Bi2Li3Pr (P-3m1, trigonal) | r²SCAN (remark: 4f moments left out) | net spin moment 0.0 μ_B/atom
LaZn2Zr (P4/mmm, tetragonal) | r²SCAN | calculated density 6.83 g cm⁻³ | cohesive energy of the solid 3.41 eV atom⁻¹ | DOS at E_F 0.71 per eV per atom